ordered GaSb0.75As0.25 (space group P-43m) / GGA-PBEsol (remark: doubtful) / density of electronic states g(E) within roughly 0.4 eV on either side of the Fermi level: 0.037 states/eV per atom
Fe3W (space group Fm-3m) / SCAN / density of electronic states g(E) within roughly 0.4 eV on either side of the Fermi level: 0.584 states/eV per atom / spin polarisation near the Fermi level: 26.44 % / max. atomic spin moment m_s: 2.799 μB
ordered InP0.5Sb0.5 (space group R3m), tin replacing antimony, on 1 of 7 sublattice sites / r²SCAN / density of electronic states g(E) within roughly 0.4 eV on either side of the Fermi level: 0.144 states/eV per atom
ordered Nb0.5Ta0.5MoS4 (space group P-6m2), neutral antisite tantalum on the molybdenum sublattice, 36-atom simulation cell / PBE+D3(BJ) (remark: doubtful) / density of electronic states g(E) within roughly 0.4 eV on either side of the Fermi level: 0.426 states/eV per atom
IrWO5 (space group Amm2), neutral tungsten monovacancy, 28-atom simulation cell / LDA / density of electronic states g(E) within roughly 0.4 eV on either side of the Fermi level: 0.478 states/eV per atom
ordered Si2.5Ge1.5C (space group Cm), antimony replacing silicon (site 3 of 5), on 1 of 15 sublattice sites / r²SCAN / density of electronic states g(E) within roughly 0.4 eV on either side of the Fermi level: 0.158 states/eV per atom
Pt2ZnAg (space group P4/mmm) / WC / density of electronic states g(E) within roughly 0.4 eV on either side of the Fermi level: 0.475 states/eV per atom
Ni3Al5 (space group P4/mmm) / r²SCAN / density of electronic states g(E) within roughly 0.4 eV on either side of the Fermi level: 0.270 states/eV per atom
Hf4C3N (space group Pm-3m), neutral antisite nitrogen on the carbon sublattice, 32-atom simulation cell / GGA-PBEsol / density of electronic states g(E) within roughly 0.4 eV on either side of the Fermi level: 0.189 states/eV per atom
Ti2NbAl9 (space group C2/m), Mn substituting for Ti, 1 in 6 / r²SCAN / density of electronic states g(E) within roughly 0.4 eV on either side of the Fermi level: 0.326 states/eV per atom / spin polarisation near the Fermi level: 0.53 % / total spin magnetic moment of the cell: 2.648 μB / max. atomic spin moment m_s: 3.085 μB
Nb2WMoS8 (space group Pmm2), Bi substituting for Nb (site 1 of 2), 12.5% Bi / GFN1-xTB (tight binding) (remark: doubtful: it relaxed to a cell whose proportions differ from the given one's by over 8%) / density of electronic states g(E) within roughly 0.4 eV on either side of the Fermi level: 0.517 states/eV per atom
ordered Ba0.5Sr0.5Sb3 (space group P4/mmm) / r²SCAN (remark: doubtful) / density of electronic states g(E) within roughly 0.4 eV on either side of the Fermi level: 0.567 states/eV per atom
RuIrO4 (space group Cmmm), P substituting for O (next to 2 Ir and 1 Ru), under -1.5% of biaxial strain in the (100) plane ({110} on the underlying tetragonal axes), 1 in 16 / r²SCAN / density of electronic states g(E) within roughly 0.4 eV on either side of the Fermi level: 0.469 states/eV per atom
TiNbC2 (space group R-3m) / GGA-PBEsol / density of electronic states g(E) within roughly 0.4 eV on either side of the Fermi level: 0.319 states/eV per atom
HfTaTe4 (space group P-3m1) / LDA / density of electronic states g(E) within roughly 0.4 eV on either side of the Fermi level: 0.456 states/eV per atom
Hf3CN2 (space group P-3m1) / WC / density of electronic states g(E) within roughly 0.4 eV on either side of the Fermi level: 0.279 states/eV per atom